Relaxed structures from a DFT study of these cases:
- a C dangling bond (backed by three Si) with added OH near the interface of Al2O3 on 4H-SiC(0001)
- a C dangling bond (backed by three Si) near the interface of Al2O3 on 4H-SiC(0001)

They can include metastable forms and reference structures, such as a clean host or a free molecule. Learned potentials proposed many of the starting structures, and made any amorphous part.

A periodic cell (Al50C75H4O82Si75, charge +1, net moment 1 μB), relaxed in r2SCAN:
286
Lattice="11.0974 0 0 -0.4268 11.0892 0 0.2194 0.2714 24.2736" pbc="T T T"
C 8.189 0.803 0.107
C 7.333 3.771 0.148
C 0.066 0.064 0.236
C 10.334 3.126 0.167
C 4.303 4.489 0.179
C 6.505 6.687 0.205
C 0.491 8.301 0.208
C 5.609 9.669 0.236
C 5.198 1.561 0.329
C 1.311 5.309 0.336
C 3.491 7.606 0.349
C 8.672 8.913 0.268
C 2.232 2.399 0.361
C 9.549 5.997 0.373
C 2.619 10.559 0.35
Si 6.507 0.294 0.825
Si 0.47 1.858 0.788
Si 8.623 2.536 0.757
Si 5.634 3.308 0.847
Si 4.772 6.232 0.79
Si 6.901 8.43 0.82
Si 7.754 5.458 0.875
Si 1.747 7.091 0.864
Si 0.919 9.957 0.94
Si 9.008 10.695 0.851
Si 3.521 1.141 1.018
Si 2.673 4.094 1.015
Si 9.966 7.745 0.971
Si 3.957 9.285 0.979
Si 10.761 4.709 1.087
C 6.491 0.332 2.74
C 0.507 1.811 2.717
C 8.621 2.547 2.698
C 5.632 3.306 2.748
C 4.76 6.26 2.717
C 6.923 8.457 2.73
C 9.039 10.681 2.745
C 2.639 4.06 2.848
C 7.77 5.496 2.759
C 1.783 7.008 2.769
C 9.912 7.721 2.825
C 3.917 9.258 2.834
C 0.939 9.96 2.805
C 3.497 1.107 2.85
C 10.755 4.757 2.893
Si 1.777 0.594 3.426
Si 9.889 1.321 3.373
Si 6.919 2.057 3.37
Si 9.021 4.251 3.425
Si 6.048 5.029 3.389
Si 3.071 5.795 3.426
Si 8.187 7.228 3.403
Si 5.206 7.983 3.387
Si 2.215 8.729 3.439
Si 10.319 9.462 3.422
Si 7.333 10.186 3.386
Si 4.37 10.957 3.449
Si 3.944 2.828 3.45
Si 0.938 3.513 3.455
Si 0.094 6.504 3.46
C 1.779 0.583 5.309
C 9.892 1.322 5.278
C 6.905 2.058 5.274
C 3.927 2.81 5.324
C 0.935 3.521 5.327
C 9.028 4.266 5.308
C 6.046 5.024 5.284
C 3.065 5.768 5.312
C 0.083 6.493 5.332
C 8.182 7.23 5.294
C 5.197 7.973 5.286
C 2.208 8.711 5.321
C 10.317 9.457 5.304
C 7.329 10.185 5.282
C 4.348 10.94 5.323
Si 6.484 0.332 5.926
Si 3.489 1.077 5.939
Si 0.497 1.801 5.942
Si 8.603 2.543 5.925
Si 5.639 3.298 5.927
Si 2.641 4.036 5.945
Si 10.742 4.76 5.941
Si 7.753 5.508 5.927
Si 4.773 6.254 5.934
Si 9.888 7.728 5.932
Si 6.901 8.463 5.925
Si 3.92 9.206 5.94
Si 0.927 9.943 5.94
Si 9.033 10.686 5.92
Si 1.786 6.988 5.958
C 6.47 0.322 7.805
C 3.483 1.068 7.816
C 0.499 1.796 7.819
C 8.594 2.539 7.811
C 5.632 3.293 7.81
C 2.635 4.025 7.825
C 10.739 4.754 7.82
C 7.756 5.507 7.806
C 4.769 6.245 7.819
C 1.78 6.972 7.835
C 9.885 7.726 7.804
C 6.893 8.458 7.809
C 3.912 9.199 7.829
C 0.927 9.929 7.819
C 9.029 10.682 7.803
Si 8.163 0.811 8.443
Si 5.196 1.562 8.431
Si 10.304 3.021 8.437
Si 4.347 4.518 8.449
Si 9.46 6.004 8.447
Si 8.598 8.952 8.441
Si 10.742 11.154 8.445
Si 2.209 2.297 8.452
Si 7.333 3.796 8.459
Si 1.347 5.244 8.464
Si 6.479 6.731 8.46
Si 3.486 7.472 8.467
Si 0.492 8.2 8.455
Si 5.62 9.688 8.468
Si 2.628 10.434 8.462
C 8.138 0.799 10.338
C 5.188 1.568 10.301
C 10.287 2.998 10.312
C 4.342 4.506 10.344
C 9.471 6.01 10.318
C 6.479 6.72 10.341
C 0.493 8.18 10.343
C 8.588 8.951 10.315
C 10.741 11.133 10.33
C 2.21 2.296 10.357
C 7.336 3.807 10.374
C 1.339 5.219 10.365
C 3.472 7.463 10.364
C 5.607 9.681 10.373
C 2.621 10.438 10.364
Si 0.489 1.779 10.914
Si 8.575 2.516 10.9
Si 5.633 3.281 10.93
Si 2.635 4.018 10.946
Si 10.702 4.733 10.948
Si 9.01 10.666 10.912
Si 6.424 0.322 10.985
Si 3.496 1.078 10.958
Si 7.795 5.551 11.03
Si 4.779 6.238 10.96
Si 1.76 6.936 10.962
Si 9.868 7.731 10.957
Si 6.889 8.439 11.002
Si 3.9 9.188 10.967
Si 0.918 9.893 10.965
H 0.517 1.741 12.39
H 4.754 6.207 12.45
O 10.581 4.623 12.529
O 9.069 10.723 12.55
O 6.21 0.419 12.627
O 3.627 1.164 12.637
O 8.462 2.442 12.566
O 5.614 3.19 12.603
O 2.776 4.011 12.627
O 1.806 6.877 12.62
O 9.741 7.888 12.611
O 6.923 8.298 12.6
O 3.81 9.294 12.611
O 0.882 9.678 12.609
O 7.991 5.699 12.66
Al 4.028 2.892 13.549
Al 8.106 7.396 13.545
Al 4.259 10.854 13.483
Al 9.349 4.033 13.645
Al 6.89 2.29 13.726
Al 1.953 8.44 13.687
Al 10.135 9.412 13.681
Al 9.556 1.01 13.783
Al 2.521 5.363 13.946
O 10.319 2.575 14.191
O 10.455 11.076 14.438
O 7.946 0.992 14.619
O 5.094 1.887 14.64
O 7.71 3.714 14.581
O 8.689 8.877 14.63
O 2.676 10.083 14.594
O 3.907 4.338 14.736
O 2.827 7.022 14.72
O 0.415 8.704 14.763
Al 1.062 10.981 14.899
O 2.009 1.593 14.964
O 1.239 4.479 14.973
O 9.731 5.203 14.996
Al 0.695 2.728 15.121
O 5.125 10.431 15.136
O 7.595 6.782 15.213
Al 7.942 5.097 15.672
Al 6.652 11.157 15.793
Al 0.084 5.425 15.957
Al 3.773 9.559 16.026
Al 8.088 8.346 16.2
Al 4.668 1.319 16.256
Al 4.386 4.321 16.427
Al 2.79 7.104 16.475
O 0.918 6.817 16.613
Al 0.315 8.53 16.577
O 0.522 10.557 16.646
O 10.952 2.3 16.712
O 6.163 4.329 16.779
O 4.473 7.978 16.767
O 2.229 8.805 16.795
O 6.337 1.336 16.908
O 7.376 9.996 16.896
O 3.433 11.031 17.04
O 3.953 2.701 17.156
O 3.213 5.477 17.242
O 9.632 8.248 17.218
O 8.882 5.02 17.265
Al 0.21 0.822 17.596
O 0.304 4.64 17.61
O 7.215 7.43 17.64
Al 6.803 2.903 17.683
Al 10.004 3.515 17.775
Al 1.906 10.29 17.867
O 8.478 2.596 18.113
Al 5.573 7.772 18.125
Al 8.612 6.487 18.219
Al 1.827 5.131 18.369
O 1.816 0.903 18.467
Al 3.164 2.046 18.606
O 9.595 11.226 18.599
O 0.501 9.011 18.683
Al 7.141 10.266 18.686
O 5.553 9.436 18.87
Al 9.854 8.901 19.07
O 2.283 3.514 19.212
O 2.831 9.59 19.222
O 10.546 2.684 19.346
O 6.041 3.366 19.334
O 5.159 6.482 19.431
O 4.487 1.094 19.514
Al 9.111 1.463 19.45
O 7.816 5.528 19.535
O 9.77 7.029 19.493
O 7.321 0.755 19.573
O 1.722 6.431 19.581
O 8.145 9.178 19.611
Al 4.289 10.399 19.624
Al 6.213 5.056 19.847
Al 1.653 8.379 19.913
Al 0.901 3.009 20.233
Al 5.875 1.949 20.432
Al 8.995 6.031 20.751
Al 4.313 6.906 20.973
O 10.102 9.622 20.969
O 1.445 1.53 21.145
O 2.891 7.873 21.125
O 9.607 1.068 21.228
O 0.613 4.449 21.198
Al 1.686 5.984 21.412
Al 8.421 9.076 21.435
O 1.313 9.716 21.397
O 4.414 10.2 21.388
Al 10.801 11.309 21.369
O 3.496 5.408 21.545
O 4.438 2.548 21.592
O 9.089 4.445 21.672
O 6.336 5.05 21.724
O 8.155 7.273 21.658
O 7.135 2.208 21.79
O 0.376 7.309 21.772
O 5.611 7.782 21.808
O 7.159 10.239 21.991
Al 2.992 1.52 22.124
Al 2.899 9.474 22.127
Al 8.22 0.823 22.367
Al 7.569 3.841 22.431
H 10.878 6.842 22.47
Al 4.037 4.079 22.606
Al 6.762 6.698 22.55
Al 0.01 9.024 22.577
Al 5.586 9.487 22.568
Al 10.682 4.427 22.704
O 9.272 9.016 23.13
O -0.115 11.017 23.092
O 2.788 11.096 23.112
O 2.671 2.897 23.186
O 1.355 5.34 23.228
O 10.003 6.055 23.268
O 3.773 8.497 23.299
H 5.383 1.799 23.51

A periodic cell (Al50C75H4O82Si75), relaxed in r2SCAN:
286
Lattice="11.0974 0 0 -0.4268 11.0892 0 0.2194 0.2714 24.2736" pbc="T T T"
C 8.19 0.812 0.108
C 7.333 3.776 0.149
C 0.065 0.071 0.244
C 10.342 3.137 0.169
C 4.307 4.484 0.176
C 6.489 6.694 0.205
C 0.484 8.3 0.21
C 5.607 9.673 0.241
C 5.196 1.56 0.332
C 8.668 8.921 0.275
C 2.237 2.394 0.378
C 1.338 5.3 0.354
C 9.523 5.989 0.387
C 3.484 7.601 0.358
C 2.616 10.554 0.36
Si 8.631 2.554 0.748
Si 6.505 0.3 0.823
Si 0.47 1.873 0.786
Si 5.634 3.313 0.835
Si 4.763 6.232 0.782
Si 6.896 8.435 0.817
Si 9.004 10.7 0.847
Si 7.757 5.48 0.856
Si 1.733 7.078 0.851
Si 0.91 9.955 0.939
Si 3.516 1.142 1.019
Si 2.66 4.111 1.004
Si 9.948 7.737 0.961
Si 3.95 9.282 0.976
Si 10.761 4.76 1.063
C 6.492 0.335 2.742
C 0.508 1.814 2.72
C 8.623 2.551 2.697
C 5.633 3.307 2.745
C 4.758 6.259 2.716
C 6.92 8.459 2.731
C 9.038 10.684 2.746
C 7.766 5.5 2.756
C 1.781 7.009 2.768
C 9.909 7.723 2.824
C 3.916 9.259 2.836
C 0.937 9.961 2.808
C 3.499 1.105 2.855
C 2.645 4.057 2.85
C 10.759 4.762 2.886
Si 1.776 0.596 3.421
Si 9.89 1.327 3.368
Si 6.92 2.063 3.362
Si 3.942 2.831 3.444
Si 0.939 3.522 3.444
Si 9.026 4.26 3.41
Si 6.048 5.03 3.38
Si 3.067 5.792 3.418
Si 8.185 7.228 3.397
Si 5.203 7.982 3.381
Si 2.213 8.726 3.433
Si 10.317 9.463 3.417
Si 7.332 10.188 3.382
Si 4.369 10.958 3.445
Si 0.093 6.505 3.453
C 1.779 0.585 5.309
C 9.891 1.324 5.278
C 6.906 2.059 5.273
C 3.928 2.81 5.325
C 0.935 3.523 5.325
C 9.029 4.269 5.303
C 6.045 5.025 5.283
C 3.064 5.769 5.312
C 0.082 6.496 5.331
C 8.181 7.231 5.293
C 5.196 7.973 5.286
C 2.208 8.713 5.322
C 10.316 9.459 5.304
C 7.329 10.186 5.282
C 4.349 10.941 5.324
Si 6.484 0.334 5.92
Si 3.489 1.079 5.935
Si 0.498 1.804 5.936
Si 8.603 2.547 5.918
Si 5.638 3.299 5.921
Si 2.641 4.037 5.938
Si 10.742 4.762 5.933
Si 7.753 5.508 5.92
Si 4.772 6.254 5.929
Si 9.887 7.73 5.926
Si 6.901 8.463 5.92
Si 3.92 9.207 5.935
Si 0.927 9.944 5.934
Si 9.032 10.688 5.915
Si 1.785 6.989 5.952
C 6.47 0.324 7.805
C 3.482 1.069 7.816
C 0.499 1.797 7.819
C 8.594 2.542 7.81
C 5.632 3.294 7.81
C 2.635 4.026 7.825
C 10.738 4.756 7.818
C 7.756 5.508 7.805
C 4.768 6.246 7.818
C 1.78 6.973 7.835
C 9.884 7.727 7.803
C 6.892 8.46 7.809
C 3.912 9.2 7.829
C 0.927 9.93 7.818
C 9.028 10.683 7.803
Si 8.163 0.813 8.439
Si 5.196 1.564 8.428
Si 2.208 2.299 8.448
Si 10.303 3.023 8.433
Si 4.347 4.519 8.446
Si 9.46 6.005 8.443
Si 8.597 8.954 8.438
Si 10.742 11.155 8.441
Si 7.333 3.797 8.455
Si 1.347 5.245 8.46
Si 6.478 6.731 8.456
Si 3.486 7.473 8.464
Si 0.492 8.201 8.451
Si 5.62 9.689 8.464
Si 2.628 10.435 8.458
C 8.138 0.8 10.337
C 5.188 1.569 10.301
C 10.287 3 10.311
C 4.342 4.507 10.344
C 9.471 6.011 10.317
C 6.479 6.721 10.34
C 0.492 8.181 10.342
C 8.588 8.952 10.315
C 10.741 11.134 10.329
C 2.21 2.297 10.357
C 7.336 3.807 10.375
C 1.339 5.221 10.366
C 3.471 7.465 10.364
C 5.608 9.682 10.373
C 2.62 10.439 10.364
Si 0.488 1.78 10.91
Si 8.575 2.517 10.897
Si 5.632 3.282 10.929
Si 2.635 4.019 10.946
Si 10.701 4.734 10.946
Si 9.011 10.667 10.91
Si 6.424 0.323 10.983
Si 3.495 1.079 10.956
Si 7.795 5.552 11.028
Si 4.778 6.239 10.957
Si 1.76 6.938 10.962
Si 9.868 7.732 10.955
Si 6.889 8.44 11
Si 3.9 9.19 10.966
Si 0.917 9.894 10.963
H 0.511 1.742 12.387
H 4.752 6.208 12.448
O 10.579 4.623 12.528
O 9.068 10.722 12.549
O 6.211 0.423 12.627
O 3.627 1.164 12.636
O 8.461 2.441 12.565
O 5.613 3.19 12.605
O 2.776 4.012 12.63
O 1.805 6.881 12.621
O 9.741 7.887 12.61
O 6.924 8.298 12.599
O 3.814 9.297 12.61
O 0.881 9.677 12.608
O 7.99 5.699 12.658
Al 8.106 7.394 13.546
Al 4.26 10.857 13.486
Al 4.026 2.889 13.551
Al 9.35 4.034 13.646
Al 6.891 2.288 13.724
Al 1.951 8.44 13.69
Al 10.134 9.411 13.682
Al 9.556 1.009 13.781
Al 2.521 5.359 13.952
O 10.319 2.574 14.189
O 10.454 11.075 14.439
O 7.947 0.989 14.619
O 5.09 1.879 14.64
O 7.71 3.713 14.579
O 8.689 8.873 14.632
O 2.677 10.081 14.594
O 3.907 4.333 14.742
O 2.827 7.018 14.724
O 0.415 8.709 14.767
Al 1.06 10.977 14.907
O 2.007 1.591 14.958
O 1.238 4.477 14.976
O 9.733 5.199 14.998
Al 0.694 2.725 15.122
O 5.127 10.426 15.135
O 7.596 6.778 15.211
Al 7.942 5.093 15.679
Al 6.653 11.154 15.794
Al 0.082 5.422 15.967
Al 3.774 9.555 16.03
Al 8.093 8.341 16.206
Al 4.67 1.317 16.262
Al 4.386 4.318 16.434
Al 2.787 7.1 16.482
O 0.915 6.819 16.608
Al 0.312 8.531 16.586
O 10.955 2.3 16.71
O 0.523 10.559 16.651
O 6.166 4.322 16.777
O 4.474 7.973 16.77
O 2.23 8.803 16.794
O 6.34 1.337 16.905
O 7.375 9.991 16.893
O 3.432 11.027 17.037
O 3.954 2.698 17.16
O 3.21 5.472 17.246
O 9.635 8.252 17.219
O 8.89 5.024 17.268
Al 0.211 0.826 17.607
O 0.31 4.639 17.618
O 7.22 7.424 17.64
Al 6.804 2.901 17.696
Al 10.01 3.514 17.784
Al 1.905 10.282 17.877
O 8.481 2.601 18.117
Al 5.578 7.77 18.13
Al 8.612 6.481 18.239
Al 1.832 5.126 18.391
O 1.821 0.898 18.468
Al 3.169 2.041 18.615
O 9.586 11.223 18.588
O 0.504 9.008 18.684
Al 7.144 10.267 18.687
O 5.554 9.437 18.866
Al 9.857 8.898 19.086
O 2.286 3.505 19.213
O 2.833 9.581 19.225
O 10.561 2.661 19.335
O 6.04 3.37 19.337
O 5.169 6.483 19.427
O 4.494 1.089 19.506
Al 9.111 1.457 19.455
O 7.83 5.524 19.549
O 9.772 7.03 19.502
O 7.325 0.757 19.562
O 1.73 6.434 19.588
O 8.143 9.176 19.608
Al 4.289 10.393 19.633
Al 6.225 5.059 19.867
Al 1.645 8.369 19.933
Al 0.903 3.002 20.241
Al 5.866 1.957 20.445
Al 9.012 6.031 20.784
Al 4.313 6.903 20.969
O 10.1 9.62 20.96
O 1.448 1.52 21.142
O 2.894 7.872 21.138
O 9.606 1.059 21.226
O 0.609 4.451 21.173
Al 1.688 5.978 21.445
Al 8.416 9.081 21.441
O 1.309 9.712 21.398
O 4.409 10.2 21.392
Al 10.802 11.302 21.381
O 3.516 5.396 21.515
O 4.429 2.543 21.585
O 8.139 7.285 21.647
O 9.102 4.422 21.661
O 6.354 5.055 21.726
O 7.135 2.208 21.787
O 0.368 7.305 21.775
O 5.606 7.783 21.803
O 7.148 10.244 21.986
Al 2.992 1.509 22.133
Al 2.893 9.473 22.138
Al 8.218 0.824 22.373
Al 7.585 3.843 22.437
H 10.858 6.822 22.501
Al 4.006 4.08 22.616
Al 6.759 6.702 22.555
Al 0.006 9.006 22.584
Al 5.577 9.483 22.579
Al 10.719 4.449 22.716
O 9.267 9.03 23.125
O -0.112 11.019 23.097
O 2.784 11.089 23.116
O 2.677 2.874 23.192
O 1.408 5.305 23.194
O 9.993 6.06 23.229
O 3.782 8.511 23.307
H 5.376 1.796 23.513

A periodic cell (Al50C75H4O82Si75), relaxed in r2SCAN:
286
Lattice="11.0974 0 0 -0.4268 11.0892 0 0.2194 0.2714 24.2736" pbc="T T T"
C 8.181 0.803 0.094
C 10.339 3.099 0.145
C 7.325 3.766 0.137
C 0.067 0.058 0.246
C 4.298 4.485 0.207
C 6.489 6.689 0.199
C 0.502 8.292 0.215
C 5.612 9.672 0.236
C 5.186 1.558 0.333
C 1.445 5.31 0.333
C 9.547 5.962 0.347
C 8.676 8.908 0.268
C 2.214 2.391 0.436
C 3.5 7.609 0.356
C 2.616 10.554 0.362
Si 8.618 2.535 0.741
Si 6.499 0.299 0.818
Si 0.462 1.848 0.816
Si 5.621 3.31 0.831
Si 7.765 5.471 0.83
Si 4.762 6.23 0.792
Si 6.899 8.43 0.809
Si 9.002 10.691 0.837
Si 1.764 7.086 0.872
Si 9.963 7.722 0.938
Si 0.917 9.947 0.943
Si 3.515 1.138 1.03
Si 10.815 4.746 0.966
Si 3.959 9.286 0.976
Si 2.684 4.099 1.08
C 6.497 0.334 2.739
C 0.503 1.805 2.738
C 8.63 2.546 2.686
C 5.64 3.303 2.745
C 7.783 5.497 2.732
C 4.769 6.26 2.724
C 6.929 8.456 2.724
C 9.042 10.679 2.739
C 10.798 4.756 2.821
C 1.798 7.016 2.781
C 9.92 7.71 2.804
C 3.925 9.259 2.837
C 0.945 9.959 2.811
C 3.504 1.102 2.865
C 2.66 4.05 2.898
Si 1.781 0.592 3.429
Si 9.891 1.318 3.371
Si 6.928 2.062 3.358
Si 0.945 3.516 3.448
Si 9.054 4.26 3.375
Si 6.063 5.027 3.374
Si 3.081 5.795 3.434
Si 0.108 6.496 3.435
Si 8.197 7.223 3.383
Si 5.213 7.982 3.382
Si 2.224 8.729 3.441
Si 10.323 9.454 3.407
Si 7.338 10.185 3.376
Si 4.377 10.956 3.448
Si 3.958 2.822 3.462
C 1.787 0.583 5.314
C 9.898 1.319 5.278
C 6.917 2.058 5.27
C 3.941 2.805 5.336
C 0.941 3.522 5.326
C 9.048 4.269 5.278
C 6.059 5.023 5.277
C 3.077 5.77 5.321
C 0.093 6.489 5.318
C 8.192 7.229 5.282
C 5.207 7.973 5.286
C 2.218 8.714 5.326
C 10.324 9.454 5.296
C 7.338 10.184 5.278
C 4.359 10.939 5.326
Si 6.494 0.333 5.919
Si 3.499 1.076 5.94
Si 0.505 1.802 5.936
Si 8.615 2.548 5.909
Si 5.652 3.297 5.923
Si 2.651 4.034 5.94
Si 10.753 4.761 5.929
Si 7.768 5.506 5.908
Si 4.786 6.253 5.929
Si 9.898 7.725 5.917
Si 6.912 8.461 5.916
Si 3.931 9.206 5.938
Si 0.934 9.942 5.935
Si 9.041 10.684 5.912
Si 1.794 6.988 5.951
C 6.481 0.323 7.803
C 3.492 1.067 7.819
C 0.508 1.797 7.818
C 8.605 2.544 7.803
C 5.644 3.293 7.81
C 2.645 4.024 7.825
C 10.748 4.756 7.813
C 7.769 5.506 7.795
C 4.78 6.245 7.817
C 1.789 6.972 7.832
C 9.895 7.726 7.796
C 6.904 8.458 7.804
C 3.922 9.199 7.83
C 0.936 9.929 7.817
C 9.039 10.682 7.799
Si 8.174 0.814 8.435
Si 5.207 1.563 8.428
Si 2.218 2.298 8.45
Si 10.313 3.023 8.43
Si 4.358 4.518 8.445
Si 9.472 6.004 8.437
Si 0.501 8.2 8.448
Si 8.609 8.953 8.433
Si -0.346 11.155 8.44
Si 7.345 3.797 8.452
Si 1.357 5.244 8.458
Si 6.492 6.73 8.451
Si 3.497 7.472 8.461
Si 5.632 9.688 8.463
Si 2.637 10.434 8.459
C 8.149 0.802 10.334
C 5.198 1.57 10.301
C 10.296 3.001 10.307
C 4.353 4.507 10.343
C 9.482 6.012 10.311
C 6.492 6.721 10.336
C 0.503 8.182 10.337
C 8.6 8.954 10.31
C 10.751 11.135 10.327
C 2.219 2.298 10.358
C 7.347 3.808 10.371
C 1.35 5.221 10.362
C 3.482 7.464 10.361
C 5.619 9.682 10.37
C 2.63 10.439 10.364
Si 0.496 1.782 10.909
Si 8.586 2.518 10.896
Si 5.643 3.283 10.928
Si 2.646 4.02 10.946
Si 10.712 4.734 10.942
Si 9.879 7.733 10.95
Si 9.02 10.669 10.908
Si 6.435 0.323 10.982
Si 3.506 1.08 10.957
Si 7.807 5.552 11.023
Si 4.79 6.24 10.954
Si 1.77 6.939 10.958
Si 6.901 8.44 10.996
Si 3.91 9.189 10.964
Si 0.927 9.895 10.959
H 0.516 1.746 12.387
H 4.766 6.21 12.445
O 10.593 4.621 12.522
O 9.077 10.728 12.547
O 6.219 0.421 12.624
O 3.638 1.167 12.637
O 8.472 2.447 12.565
O 5.623 3.194 12.605
O 2.788 4.017 12.629
O 1.813 6.884 12.617
O 9.757 7.889 12.604
O 6.939 8.298 12.594
O 3.82 9.295 12.608
O 0.887 9.68 12.604
O 8.007 5.699 12.652
Al 8.125 7.397 13.54
Al 4.272 10.857 13.484
Al 4.036 2.898 13.553
Al 9.358 4.042 13.64
Al 6.9 2.302 13.731
Al 1.965 8.447 13.685
Al 10.154 9.417 13.675
Al 9.562 1.015 13.783
Al 2.529 5.366 13.951
O 10.323 2.581 14.197
O 10.466 11.084 14.433
O 7.951 1.001 14.62
O 5.095 1.892 14.645
O 7.717 3.728 14.578
O 8.713 8.876 14.623
O 2.687 10.093 14.586
O 3.914 4.344 14.746
O 2.837 7.027 14.717
O 0.431 8.718 14.765
Al 1.072 10.989 14.902
O 2.013 1.604 14.964
O 1.244 4.489 14.973
O 9.743 5.215 14.983
Al 0.699 2.739 15.131
O 5.144 10.427 15.124
O 7.607 6.787 15.2
Al 7.959 5.107 15.673
Al 6.653 11.172 15.801
Al 0.087 5.439 15.958
Al 3.787 9.572 16.018
Al 8.109 8.358 16.193
Al 4.662 1.348 16.27
Al 4.39 4.335 16.442
Al 2.802 7.117 16.473
O 0.93 6.831 16.603
Al 0.33 8.543 16.586
O 0.536 10.569 16.646
O 10.963 2.317 16.726
O 4.488 7.992 16.742
O 6.163 4.323 16.8
O 2.244 8.817 16.794
O 6.331 1.349 16.91
O 7.406 10.009 16.882
O 3.442 11.043 17.022
O 3.938 2.722 17.173
O 3.215 5.494 17.25
O 9.65 8.247 17.223
O 8.908 5.054 17.255
Al 0.232 0.836 17.601
O 0.312 4.658 17.604
O 7.235 7.454 17.613
Al 6.789 2.897 17.729
Al 10.008 3.542 17.789
Al 1.927 10.308 17.867
O 8.478 2.632 18.107
Al 5.596 7.806 18.096
Al 8.626 6.514 18.217
Al 1.823 5.159 18.379
O 1.833 0.917 18.46
Al 3.145 2.084 18.633
O 9.639 11.263 18.624
O 0.518 9.022 18.678
Al 7.179 10.264 18.682
O 5.57 9.462 18.848
Al 9.88 8.89 19.096
O 2.244 3.541 19.228
O 2.856 9.615 19.218
Al 9.097 1.479 19.445
O 10.525 2.749 19.38
O 6.001 3.397 19.364
O 5.189 6.535 19.375
O 7.402 0.729 19.526
O 4.481 1.123 19.511
O 7.805 5.552 19.507
O 9.781 7.019 19.512
O 1.683 6.458 19.579
O 8.166 9.154 19.604
Al 4.319 10.428 19.628
Al 6.198 5.097 19.846
Al 1.669 8.409 19.921
Al 0.881 3.05 20.279
Al 5.669 2.082 20.543
Al 8.964 6.023 20.756
Al 4.341 6.93 20.913
O 10.11 9.64 20.963
O 1.397 1.54 21.144
O 2.914 7.878 21.113
O 9.574 1.109 21.249
O 0.613 4.449 21.34
O 3.565 5.387 21.308
Al 11.176 0.25 21.384
Al 1.728 6.048 21.427
Al 8.431 9.078 21.442
O 1.33 9.701 21.392
O 4.42 10.215 21.389
O 4.273 2.596 21.608
O 8.986 4.377 21.62
O 6.364 5.112 21.696
O 8.167 7.277 21.676
O 7.021 2.196 21.798
O 0.41 7.314 21.809
O 5.621 7.805 21.777
O 7.156 10.233 21.981
Al 2.911 9.483 22.134
Al 2.919 1.537 22.172
Al 8.163 0.831 22.351
Al 7.454 3.84 22.432
Al 6.75 6.716 22.547
H 10.903 6.784 22.476
Al 10.474 4.284 22.65
Al 0.034 9.02 22.584
Al 5.583 9.488 22.571
Al 3.634 4.306 22.72
O 9.288 9.028 23.121
O -0.095 11.023 23.092
O 2.779 11.097 23.12
O 2.54 2.871 23.246
O 2.069 5.483 23.184
O 10.099 5.96 23.204
O 3.789 8.502 23.298
H 5.337 1.817 23.515
